Calculated properties

With CAM-B3LYP, we obtain for KTl$_{3}$I$_{4}$ (Cmmm, orthorhombic) a calculated band gap of 5.2 eV.
Calculations on C$_{4}$H$_{14}$I$_{2}$CoN$_{2}$O$_{6}$ (P2$_{1}$/c, monoclinic) with PET-OMat-S (machine-learned potential) yield a bulk modulus of 12 GPa.
Calculations on AgScInAl (Pmmm, orthorhombic) (+1.5% uniaxial deformation along [010], cell otherwise fixed) with rSCAN yield a D(E) averaged from about 0.2 eV below to about 0.2 eV above E$_{F}$ of 0.509 states/eV per atom and an average Fermi velocity of 6.383 10⁵ m/s.
Calculations on FePt6Pd (Pmm2) with EAM (force field) yield a bulk modulus of 243 GPa.
Calculations on BiSb3S3Te3 (Imm2) (at 6 GPa) with DFT-PBEsol yield a volume per atom of 24 Å^3/atom.
Calculations on CoRuCu$_{10}$ (Cm, monoclinic) (ordered, space group Cm) with DFT-r2SCAN yield a calculated band gap of 0.0 eV.
With DFT-HSE06, we obtain for MgPbSnTe$_{3}$ (P3m1, trigonal) (-1.5% uniaxial strain parallel to [0001]) a cell length a of 4.460 angstrom, a lattice constant c of 10.73 angstrom, a ρ$_{calc}$ of 6.585 g cm⁻³, an average distance from each atom to its closest neighbor of 3.091 angstrom, a shortest Pb–neighbor distance in the first coordination shell of 3.208 angstrom and a maximum distance from Pb to its first-shell neighbors of 3.259 angstrom.
With B3LYP, we obtain for MgHg$_{2}$Se$_{3}$ (Cc, monoclinic) a calculated E$_{g}$ (direct) of 1.222 eV.
With PET-OMat-S (machine-learned potential), we obtain for MgHg$_{2}$Zn$_{2}$Te$_{5}$ (R3m, rhombohedral) (R3m configuration, 29% heteroatomic pairs) a configurational energy relative to the ordered R3m structure containing 43% unlike pairs of -0.085 meV/atom.
With PET-OMat-S (machine-learned potential), we obtain for PtAg$_{3}$Au$_{3}$In$_{5}$ (P3m1, trigonal) a volume per atom of 23 Å^3/atom.
Calculations on Ru$_{2}$PdNi$_{3}$GeSi$_{2}$ (Ama2, orthorhombic) (at 1.5 GPa) with DFT-r2SCAN yield a D(E) averaged from about 0.4 eV below to about 0.4 eV above E$_{F}$ of 0.567 states/eV per atom.
With LDA+U, we obtain for LiLa$_{2}$FeO$_{6}$ (R-3, rhombohedral) (+1.5% uniaxial strain parallel to [0001]) (remark: not the ground state) a volume per atom of 11 Å^3/atom.